First-principles data

Within r2SCAN, the (110) face of Hf₃SnO₈ (space group P1̄) is found to have an E_surf of 1.32 J/m^2.
Ruddlesden-Popper Ba2ZrO4 (space group I4/mmm) was studied in r2SCAN, where its bulk modulus K equals 117 GPa.